DFT results

IrAl (P3m1), neutral $\mathrm{v_{Ir}}$ (site 1 of 4), biaxially strained by -3% in the (0001) plane, cell of 32 atoms / PBE / electronic DOS in a window of about ±0.4 eV centered on the Fermi energy: 0.529 states/eV per atom
(11$\bar{2}$0)-oriented MgZnO$_{2}$ surface (P3m1), 4.9 Å thin film / PET-OMAD-S (machine-learned potential) / surface energy γ: 1.29 J m-2